The band of the bend of OH bonded to Si (mixed with the rock of CH3 bonded to C; rock of CH3 bonded to N; the highest in wavenumber of 3 such; 2 modes per cell) at the reacting site before the step (O)2Hf(NEtMe)2* + H2O → (O)2Hf(NEtMe)(OH)* + HNEtMe (earlier: Hf(NEtMe)4 binds at O-H and loses NEtMe as HNEtMe, then the grafted group loses NEtMe as HNEtMe to another O-H) on amorphous SiO2 with 4.1 OH per nm² (1.5 nm² cell) was studied in rev-vdW-DF2 (remark: not checked against measurements; one small patch, and a learned potential made the glass), where its infrared intensity (per cell, field normal to the surface) equals 28 km/mol.